DFT results

Compound	Space group	Theory	Spectral position of the reflectivity minimum [nm]	dip reflectivity R_dip [%]
tetragonal BaCaLa2Rh	P4/mmm	r²SCAN	390	43
hexagonal HfNiP	P-6m2	r²SCAN	580	39
tetragonal YNbRu2	P4/mmm	r²SCAN	420	50
tetragonal YZrBi	P4/nmm	r2SCAN+rVV10	610	38
hexagonal GdZnAl	P63/mmc	r²SCAN	440	40
Y4CNSe2	P2/m	r²SCAN	400	22
tetragonal Ta2Nb5Au	I4/mmm	r²SCAN	420	53
orthorhombic PdAu2Al6	Immm	r²SCAN	480	16